Simulation summary

Ba2Pt3SbO12 (R-3m) by r2SCAN => Sb 5p orbital occupancy per atom 1.0, Sb 5p-band center vs. EF (occupied states) -5.12 eV, O 2p orbital occupancy per atom 4.9, O 2p-band center vs. EF (occupied states) -3.19 eV
Fe1 Na1 O7 P2 (P21/c, no. 14) by r2SCAN+U => Fe 3d orbital occupancy per atom 5.6, iron 3d band centre (filled states only, valence band top at zero) -5.68 eV, P 3p orbital occupancy per atom 1.1, phosphorus 3p band centre (filled states only, valence band top at zero) -5.25 eV, O 2p orbital occupancy per atom 5.1, oxygen 2p band centre (filled states only, valence band top at zero) -2.88 eV
Rb2BaThSe4 (P2/m) by r2SCAN+rVV10 => Rb 4p orbital occupancy per atom 6.0, rubidium 4p band centre (filled states only, valence band top at zero) -10.36 eV, Ba 5p orbital occupancy per atom 6.0, barium 5p band centre (filled states only, valence band top at zero) -11.82 eV, Th 6d orbital occupancy per atom 2.2, Th 5f orbital occupancy per atom 0.6
As1 Ca2 Mn1 O6 (P21/m, no. 11) by r2SCAN+U => Mn 3d orbital occupancy per atom 4.9, manganese 3d band centre (filled states only, valence band top at zero) -3.38 eV, As 4s orbital occupancy per atom 0.6, arsenic 4s band centre (filled states only, valence band top at zero) -9.78 eV, As 4p orbital occupancy per atom 1.2, arsenic 4p band centre (filled states only, valence band top at zero) -5.95 eV
Fe7 Mn2 (P-3m1, no. 164) by r2SCAN => Mn 3d orbital occupancy per atom 5.7, Mn 3d-band center vs. EF (occupied states) -2.12 eV, Fe 3d orbital occupancy per atom 6.7, Fe 3d-band center vs. EF (occupied states) -2.37 eV
Fe1 Ge2 Sc2 (Pbam, no. 55) by r2SCAN => Sc 3d orbital occupancy per atom 1.9, Sc 3d-band center vs. EF (occupied states) -1.96 eV, Fe 3d orbital occupancy per atom 6.7, Fe 3d-band center vs. EF (occupied states) -2.45 eV, Ge 4s orbital occupancy per atom 1.4, Ge 4s-band center vs. EF (occupied states) -9.14 eV
C17H16N2O3 (P-1, no. 2) by r2SCAN+rVV10 => C 2p orbital occupancy per atom 2.8, carbon 2p band centre (filled states only, valence band top at zero) -5.45 eV, H 1s orbital occupancy per atom 0.7, hydrogen 1s band centre (filled states only, valence band top at zero) -6.21 eV, O 2p orbital occupancy per atom 4.3, oxygen 2p band centre (filled states only, valence band top at zero) -4.56 eV
Ba1 Co4 Sn6 (I-42m, no. 121) by r2SCAN => Ba 5p orbital occupancy per atom 5.9, Ba 5p-band center vs. EF (occupied states) -13.55 eV, Co 3d orbital occupancy per atom 8.0, Co 3d-band center vs. EF (occupied states) -1.74 eV, Sn 5s orbital occupancy per atom 1.5, Sn 5s-band center vs. EF (occupied states) -7.64 eV
C25H24AgN8O3P (P1, no. 1) by r2SCAN+rVV10 => O 2p orbital occupancy per atom 4.5, oxygen 2p band centre (filled states only, valence band top at zero) -3.05 eV, N 2p orbital occupancy per atom 3.2, nitrogen 2p band centre (filled states only, valence band top at zero) -4.97 eV, H 1s orbital occupancy per atom 0.7, hydrogen 1s band centre (filled states only, valence band top at zero) -6.04 eV
C14H20O2S (P1, no. 1) by r2SCAN+rVV10 => S 3p orbital occupancy per atom 2.8, sulfur 3p band centre (filled states only, valence band top at zero) -4.81 eV
C4H9NO4S (Pc, no. 7) by r2SCAN+rVV10 => N 2p orbital occupancy per atom 4.2, nitrogen 2p band centre (filled states only, valence band top at zero) -7.47 eV, S 3p orbital occupancy per atom 4.0, sulfur 3p band centre (filled states only, valence band top at zero) -2.24 eV
As1 La3 O7 (Cmcm, no. 63) by r2SCAN => La 5d orbital occupancy per atom 1.1, lanthanum 5d band centre (filled states only, valence band top at zero) -2.22 eV, La 4f orbital occupancy per atom 0.2, lanthanum 4f band centre (filled states only, valence band top at zero) -1.28 eV, As 4s orbital occupancy per atom 0.8, arsenic 4s band centre (filled states only, valence band top at zero) -8.64 eV